First-principles data

r²SCAN on r²SCAN+rVV10 geometries predicts that a surface Zn atom (bonded to 4 O; 1.8 Å below the surface's top heavy atom; one of 2 alike) of non-crystalline InGaZnO<sub>4</sub> carrying 6.9 OH per nm² of surface (remark: one small patch, and a learned potential made the glass; the surface is metastable, as it has a lower form) has a ground-state Bader charge of Zn of 1.29 e, a Q<sub>Bader</sub> of Zn (final state, incl. core-hole charge) of 1.89 e and a spread of the Zn 2p3/2 initial-state shifts across like atoms (highest minus lowest) of 0.12 eV.

r²SCAN gives the S-Zn pair (S<sub>O</sub>–Zn<sub>i</sub>) in wurtzite ZnO (charge state +2) a Bader charge on a single Zn atom at 1.2 Å from the defect centre of 1.17 e, a ⟨q<sub>Bader</sub>⟩ over 2 Zn atoms at 2.1 Å from the defect centre of 1.17 e, a ⟨q<sub>Bader</sub>⟩ over 2 O atoms at 2.4 Å from the defect centre of -1.28 e, a ⟨q<sub>Bader</sub>⟩ over 2 O atoms at 2.6 Å from the defect centre of -1.27 e, a Bader charge on a single Zn atom at 2.7 Å from the defect centre of 1.26 e and a ⟨q<sub>Bader</sub>⟩ over 2 Zn atoms at 3.0 Å from the defect centre of 1.23 e.

r²SCAN gives a Zn-on-Cu substitution in CuAl<sub>2</sub> (I4/mcm) a net Bader charge of zinc of -1.50 e, a μ(Zn) of 0.0 μB, a relaxation volume of 4.2 Å^3, a d<sub>min</sub>(Zn-Cu) of 2.38 Å and a d<sub>min</sub>(Zn-Al) of 2.62 Å.

r²SCAN predicts that an Zn atom inserted into amorphous Al<sub>3</sub>O<sub>3</sub>N (charge: +2, configurational average over supercells) (remark: a learned potential made the glass) has a Bader charge of zinc (Zn) at the saddle point of the diffusion hop of 1.18 e, a total spin moment at the transition state (TS) of the hop of 0 μB, a nearest-neighbor distance of Zn at the transition state of migration of 1.80 Å and a deformation energy of the glass at the diffusion transition state of 4.76 eV.

r²SCAN+rVV10 predicts that Zn adatom on a free-standing 1H-MoS<sub>2</sub> monolayer with two neighbouring V_S2 column vacancies, top and bottom S missing in each (where the adatom comes to rest) has a Zn Bader charge of 0.32 e, a Hirshfeld moment on Zn of 0.00 μB, a total magnetisation of 0 μB, a d<sub>min</sub>(Zn–S) of 2.44 Å and a d<sub>min</sub>(Zn–Mo) of 2.58 Å.

r²SCAN+rVV10 gives Zn on free-standing graphene with an N_4 divacancy (N substituting rim carbons) (where the adatom comes to rest) a Zn Bader charge of 1.23 e, a Hirshfeld moment on Zn of 0.00 μB, a total magnetisation of 0 μB and a d<sub>min</sub>(Zn–N) of 1.94 Å.

r²SCAN gives an Zn atom inserted into amorphous Al<sub>2</sub>SiO<sub>5</sub> (net charge +2, mean of per-cell minimum-energy sites) (remark: a learned potential made the glass) a Zn Bader charge of 1.40 e and a total magnetisation of 0 μB.

r²SCAN gives an extra Zn atom in organosilicate glass (SiCOH) with one methyl group to three Si (charge 0, mean over cells) (remark: the glass is a bond-switching model) a QTAIM charge of Zn at the start of migration of 0.07 e, a M<sub>tot</sub> (initial state of migration) of 0 μB, a nearest-neighbour distance of Zn in the initial state of migration of 3.01 Å and a strain energy of the glass in the initial state of migration of 0.01 eV.